DFT results

| compound | system | theory | remark | threshold energy for recoil ejection of Hf in the form of HfCl2O [eV] |
|---|---|---|---|---|
| (-111) facet of monoclinic HfO2, bare before replacement of O by 2 Cl at 0.8 nm⁻² | recoil ejection of HfCl2 from the surface, outward-normal kick to the whole HfCl2 group incl. shared ligands, 5 Hf-O and 3 Cl-Hf bonds to the surface, Hf 1.77 Å below the highest atom, 1.31 nm² cell, 0 K | r2SCAN molecular dynamics | not checked against measurements; may be off, as the trajectory didn't conserve energy well; the threshold for a recoil of one of its atoms alone could be quite different | 16.7 |